Computed values

According to GGA-PBEsol, TaW3 (C2/m, No. 12) has a net magnetic moment μ of 0.00 μ_B/atom.
At the HSE level, lead dioxide (I4/m, No. 87) shows a net magnetic moment μ of 0.00 μ_B/atom.